Calculated properties

PbSi7C8 [P3m1] by GGA-PBE -> calculated E_gap 0.19 eV
ordered AlP0.875As0.125 [Cm] by rSCAN -> calculated E_gap 0.82 eV